Simulation summary

Compound & Symmetry & System & Method & Remark & Result \\
\hline
rhombohedral LaAlO3 & R-3c & Ni on Al's site, in its lowest form at each charge & DD-r²SCAN & rough, as the host's stress is far from linear; the supercell may bias an open shell's anisotropy; not checked against measurements & ∂E^f/∂ε$_{biax}$, (001) plane, tensile ε > 0, q = -1, E$_F$ = VBM -166 meV/%; formation energy change per unit tensile strain under [100] uniaxial stress, q = -1, E$_F$ at the valence band maximum -39 meV/% \\
(010)-oriented monoclinic HfO$_2$ between two (001)-oriented TiN electrodes & - & Ti atom (bonded to 1 C at 1.95 Å and 5 N at 2.08 to 2.21 Å; bonded to the added C; in the electrode's outer plane) at interstitial C (2.1 Å into the monoclinic HfO2(010) from the electrode's outer plane) in a stack & LAK ΔSCF on r²SCAN geometries & atoms' shifts narrowly missed their lab check; one small model of the interface; the stack has a lower, rebuilt form; includes a wider rearrangement of the stack; atoms move off their sites & Ti 2p3/2 XPS peak position in binding energy (E$_F$ = 0, calibrated to one measured peak) 455.29 eV; Ti 2p core-electron binding energy (CEBE) minus its mean inside the electrode without the defect 0.32 eV \\
a shorted capacitor of polar (Pca21) Hf0.5Zr0.5O2 (001) between N-ended TiN(111) electrodes & - & 8 cation planes thick, ordered alloy, rock-salt TiN strained to fit the film, abrupt single-domain model, polarization counted from cubic fluorite, with 1/2 O added and 1/2 H added for each outermost cation at its top interface, polarized away from the top interface, at the interface that the polarization points away from & r²SCAN+rVV10 & not checked against measurements; an electrode reconstructed; the film reconstructed here & areal density of O-H bonds 1.3 per nm²; shortest length of O-H bonds 0.98 Å; mean length of O-H bonds 0.98 Å \\
the reaction IrO(CH2CHCH2)* → Ir(CH2CHCH2)* + O* on Ir(100) & - & - & RPBE//rev-vdW-DF2 & - & activation energy (E$_a$) relative to the adsorbed reactant state 0.61 eV \\
hydroxyl-terminated α-Al$_2$O$_3$(0001) (15.3 μ-OH/nm²) & - & band of the bend of OH bonded to two Al (the 3rd highest in wavenumber of 3 such; one mode per cell) at the reacting site before the step O-H* + SiPh(OMe)3 → O-SiPh(OMe)2* + MeOH, cell area 1.4 nm² & DFT-PBEsol & such values missed their lab check in r2SCAN+rVV10; less sure, as it couples to atoms that were held & harmonic normal-mode frequency 738 cm^-1 \\
the aqueous equilibrium [Pd(SO4)(H2O)3] ⇌ [Pd(SO4)(OH)(H2O)2]⁻ + H⁺ & - & ligand, in any protonation state: sulfate & ωB97M-V/SMD//B3LYP-D4 with 12 explicit outer waters & this method missed its lab check; the method's mean absolute error on like measurements is 1.6 log units & pKa value at 25 °C 7.2; standard reaction free energy ΔG° at 25 °C 41.2 kJ/mol \\
fluorinated m-HfO$_2$($\bar{1}$11) with 18.3 F/nm² & - & reaction Hf* + 4 F* + 3 Hacnac(g) → Hf vacancy + HfF(acnac)3(g) + 3 HF(g) (acnac = 4-iminopent-2-en-2-olate) at a top Hf atom (originally bonded to 6 F; already out on the surface, 6.3 Å from its lattice site), reconstructed surface, 1.31 nm² cell & RPBE//r²SCAN+rVV10 & r2SCAN+rVV10 missed its lab check on which materials etch; the surface has many rebuilt forms, and lower ones may exist; the surface is metastable, as it has a lower form & overall reaction energy, normalized per atom removed 2.42 eV \\
amorphous gallium zinc oxide with an atomic Ga:Zn ratio of 1:5 & - & Ga atom (neighbours O at 1.82, 1.86 and 1.93 Å; nearest metal Zn at 2.57 Å; 1.89 Å from the defect) with the most spin in its sphere at an O vacancy holding one H (charge 0; as H on metal; the missing O was bonded to 1 Ga and 2 Zn; nearest metals Zn at 1.6 Å, Ga at 1.9 Å, Zn at 1.9 Å, Zn at 3.1 Å and Zn at 3.5 Å) & HSE06 on r²SCAN geometries & a learned potential made the glass; it may ionize in a larger cell; this form is never the stable one in HSE06 & s-channel spin population in the atom's projector augmented-wave sphere 0.113 electrons; p component of the local spin magnetization in the PAW sphere 0.121 electrons; d-orbital spin population in the atom's PAW sphere 0.015 electrons \\
α-cristobalite SiO$_2$(101) surface with 4.9 single silanol groups per nm² & - & O atom (in C4H12NO3Si; bonded to O and Si) of the adsorbed product of the step O-SiMe2(NMe2)* + O3 → O-SiMe(NMe2)(OOOMe)* (earlier: SiMe2(NMe2)2 binds at O-H and loses NMe2 as HNMe2), coverage = 0.61/nm2 & HSE06 ΔSCF on r²SCAN+rVV10 geometries & not checked against measurements; the product may have lower forms; less sure, as electrons probably drifted into a level that the hole pulls down & ΔBE(O 1s) vs. O bonded to O in O$_3$(g) -3.75 eV \\
Pb2ZrTiO6 & R3m & Au on Ti's site, with the pure elements as reservoirs & r²SCAN with HSE06 band edges & not checked against measurements & midgap formation energy 10.04 eV; defect charge state q (E$_F$ at midgap) -3 e \\
hexafluorobutadiene adsorbed on fluorinated bixbyite Y2O3(111), with 3.1 bridging F per nm² & - & coverage 0.52 per nm², reacted: split into C4F4 (on O and Y) and 2 × F (on Y), 2 C-F bonds opened & HSE06-D3//r²SCAN+rVV10 & not checked against measurements; other products may be lower & reactive adsorption energy E$_{ads}$ vs. gas-phase adsorbate (more negative = stronger binding) -3.40 eV \\
Ti substituting for Al at the Σ9 (221)[1-10] symmetric tilt grain boundary in CsCl-type RuAl & - & one solute atom per 0.80 nm² & DFT (r2SCAN) & not checked against measurements & min E$_{seg}$ vs. substitutional solute in bulk RuAl (E$_{seg}$ < 0: segregation favored) 0.05 eV \\
the aqueous cleavage of the In-O bond of In(OH)2(H2O)-OIn(OH)2(H2O) (a cluster model of In2O3) by HO2⁻ (keeping its O-O bond) & - & 3 further explicit waters, etchant at 1 mol/L, a path on which the metal first binds the new group & ωB97M-V/C-PCM//B3LYP-D4 & this method missed its lab check; the metal has fewer neighbors than in many solids, so may react far more easily than its film; the metal may hold too few waters; ωB97M-V's barriers on metals are below measured ones; forms with a further bridge, which can be much lower, were left out & lg(k/s⁻¹) per bond from Eyring theory at 25 °C and c(etchant) = 1 mol/L 5.3 \\
substitutional hafnium on an tungsten site in a-W$_2$C & - & unweighted average over sites & DFT (r2SCAN) & not checked against measurements; a learned potential made the glass; sites were chosen for an easy hop of the host's atom & binding energy to a neighboring W vacancy (positive = attractive) 0.18 eV; energy barrier for hopping into an adjacent W vacancy 0.43 eV; activation energy of the vacancy hop relative to that of W itself (difference in barriers minus vacancy binding) -0.75 eV \\
hydroxylated (010) surface of β-Ga$_2$O$_3$ with OH densities of 5.8 nm⁻² (terminal) and 5.8 nm⁻² (bridging) & - & surface O atom (bonded to H and Ga, and to Hf of the adsorbate; 0.1 Å below the adsorbate-free surface's top heavy atom; one of 2 alike) beside reacted Hf(NMe2)4 (turned into C8H26HfN4 (with H2 from the slab, on O)), coverage = 0.73/nm2 & PBEsol ΔSCF on r²SCAN+rVV10 geometries & its lab check passed, but had no case like this; other products may be lower & O 1s binding energy (referenced to the vacuum level of the adsorbate-free surface, calibrated to one measured line) 536.94 eV; O 1s BE shift from the substrate signal 1.17 eV \\
gas-phase dissociation TaCl2(NMe2)⁺ → TaCl2 + NMe2⁺ (rearranged) & - & - & ωB97M-V//ωB97X-D3(BJ) & not checked against measurements; a ground state's spin is unsure & reaction energy for dissociation at 0 K 3.30 eV \\
bare Rh(111) & - & band of the twist of NH2 bonded to N and Rh (mixed with the rock of NH2 bonded to N and Rh; one mode per cell) at the reacting site after the step N2H4 → NHNH2* + H* (N2H4 dissociates at a bond to H), 1.0 nm² cell & DFT-PBEsol & such values missed their lab check in r2SCAN+rVV10; the product may have lower forms & harmonic normal-mode frequency 1178 cm^-1 \\
InGaZnO$_4$ & P2/m & defect pair of substitutional silicon on the gallium site and substitutional nitrogen on the oxygen site (Si$_{Ga}$–N$_{O}$), ordered cation arrangement, O site bonded to 2 Ga and 2 Zn at 2.03 Å on average, net magnetization 1 μB (q = +3), 0 μB (q = +2) & HSE06 + one-dimensional multiphonon theory & the pair isn't bound at some charges; the repulsion is overstated; such values missed their lab check badly, and real capture can be far faster & σ$_p$(T = 300 K) for direct multiphonon capture of a hole at a defect of charge +2 4.1e-23 cm²; σ$_p$(T = 450 K) for direct multiphonon capture of a hole at a defect of charge +2 1.2e-21 cm²; hole trapping coefficient at room temperature via direct multiphonon emission, trap charge state +2 prior to capture 3.4e-16 cm³/s; activation energy of the hole capture cross section near 300 K for charge state +2 0.24 eV \\
TaN(001)/a-Al$_2$O$_3$/TaN(001) stack & - & model's only Al atom bonded to three O and one Ta in the amorphous Al2O3 in a stack & PBEsol on r²SCAN geometries & atoms' shifts narrowly missed their lab check; one small model of the interface; the stack has a lower, rebuilt form; the shift's zero is unsure by a few tenths of an eV; the frozen core made Al's shifts 12% off in test molecules & initial-state Al 2p binding-energy shift (relative to the mean line 3 to 5.5 Å from the metal in the amorphous Al2O3) -0.49 eV \\
TaSi$_2$ & P6$_2$22 & B bound to the Si vacancy, B coordinated by 7 Si and 5 Ta, vacancy formation energy included, B referenced to α-rhombohedral boron and removed Si to elemental Si & PBEsol on rescaled r²SCAN geometries & not checked against measurements & solution energy without ZPE correction 1.55 eV \\
surface reaction CH$_3$CH$_2$I* → CH$_3$CHI* + H* over Ru(0001) at a chd coverage of 1.9 per nm² & - & 1.59 nm² cell, chd: 1,3-cyclohexadiene & harmonic transition-state theory on r²SCAN+rVV10//rev-vdW-DF2 & the same calculation in rev-vdW-DF2 missed its lab check on clean surfaces' barriers; only an estimate, as no saddle converged; further bonds break past the saddle & decadic logarithm of the forward rate coefficient in s⁻¹ at 200 °C -0.9; decadic logarithm of the forward rate coefficient in s⁻¹ at 300 °C 1.6; decadic logarithm of the forward rate coefficient in s⁻¹ at 400 °C 3.3 \\
gaseous CuF(NH2) & - & name: amidofluorocopper & G0W0@ωB97X-D3(BJ)//ωB97X-D3(BJ) & not checked against measurements & E$_B$ of occupied level 7 (numbered from the HOMO, degenerate levels grouped) 12.2 eV; E$_B$ of occupied level 8 (numbered from the HOMO, degenerate levels grouped) 12.5 eV; E$_B$ of occupied level 9 (numbered from the HOMO, degenerate levels grouped) 12.6 eV; E$_B$ of occupied level 10 (numbered from the HOMO, degenerate levels grouped) 12.7 eV; E$_B$ of occupied level 11 (numbered from the HOMO, degenerate levels grouped) 12.8 eV; E$_B$ of occupied level 12 (numbered from the HOMO, degenerate levels grouped) 13.2 eV \\
ZrSiO$_4$ & I4$_1$/amd & substitutional lanthanum on the zirconium site (La$_{Zr}$), net spin moment: 2 μB for charge +1, 1 μB for charge 0 & DFT (r2SCAN) & less sure for a partly filled level; one charge would lose its carrier to a band; depends on the cell's size & ΔQ in the one-dimensional configuration coordinate diagram (+1/0) 0.35 amu^½ Å; peak atomic displacement for the +1/0 charge-state pair 0.01 Å \\
AlN(10$\bar{1}$0) surface with each top-layer Al capped by one NH$_2$ and each top-layer N by one H & - & band of the bend of NH bonded to three Al (the 4th highest in wavenumber of 4 such; one mode per cell) at the reacting site after the step N-H* + HfCl4 → N-HfCl3* + HCl, cell area 0.9 nm² & DFT-PBEsol & not checked against measurements; the product may have lower forms; rough, from few k-points & in-plane IR intensity per cell (x + y) 280 km/mol \\